First-principles data

Formula & Space group & System & Theory & Remark & Result \\
\hline
As$_{2}$Ga$_{2}$NSb & Imm2 & - & r²SCAN & without LO-TO splitting & highest phonon wavenumber at q = 0 (without LO–TO splitting) 380 cm-1 \\
Cs$_{3}$FO$_{4}$Te & P$\bar{4}$3m & ε$_{biax}$ = +3% in the (111) plane & HSE & - & computed direct band gap 5.007 eV \\
vanadium sulfide (VS$_{2}$) & R3m & - & r2SCAN+D3(BJ) & - & V/N 17.4 Å3/atom \\
Zr2TaRh & P4/mmm & - & GGA-PBEsol & - & formation energy per atom -0.37 eV per atom \\
Ru-Rh-Ga compound RuRh$_{2}$Ga$_{3}$ & P4/mmm & - & optB88-vdW & - & V/N 14.1 Å3/atom \\
MoPt2-type Ni$_{2}$V & - & ε$_{biax}$ = -2.4% in the (001) plane & r²SCAN & - & longest Ni bond length in the first coordination shell 2.571 Å; ε$_{zz}$ (z normal to the (001) plane) 1.904 % \\
Sc-Pt-Zn compound ScPt$_{6}$Zn & P4/mmm & - & HSE & - & V/N 15.2 Å3/atom \\
TaNb3C2As2 & P3m1 & on the lattice of TaNb3C2P2 & r²SCAN & - & electronic DOS in a window of about ±0.2 eV centered on the Fermi energy 0.290 states/eV per atom \\
Ag2CdSnSTe3 & Cm & -1% uniaxial strain along [010] & r²SCAN & - & lowest q = 0 optical phonon frequency ν$_{opt}$ (minus sign if imaginary) 27.99 cm-1 \\
ordered KI$_{0.25}$Cl$_{1.75}$ & P1 & - & r²SCAN & - & formation energy per atom -1.45 eV per atom \\
barium niobium tin oxide (Ba$_{2}$NbSnO$_{6}$) & Fm$\bar{3}$m & - & r²SCAN & - & electronic DOS in a window of about ±0.2 eV centered on the Fermi energy 0.174 states/eV per atom \\
Mg-Ag-Cu compound MgAg$_{2}$Cu & I4/mmm & (110) in-plane biaxial strain of +2.4%, no out-of-plane cell relaxation & HSE & - & lowest q = 0 optical phonon frequency ν$_{opt}$ (minus sign if imaginary) 75.77 cm-1 \\
Ba-Ir compound BaIr & R$\bar{3}$m & - & GGA-PBEsol & doubtful & unscreened plasma frequency along c 1.683 eV \\
CInNb$_{2}$ MAX phase & - & - & PET-OMat-S (machine-learned potential) & - & formation energy per atom -0.45 eV per atom \\
cesium lithium mercury sulfide (CsLiHgS$_{2}$) & I$\bar{4}$m2 & - & r²SCAN & - & m$_{h}$* (harmonic average over directions) 0.663 m_e \\
BeCdSeTe & Pmm2 & ε$_{biax}$ = +1.5% in the (100) plane & HSE & - & V/N 25.8 Å3/atom \\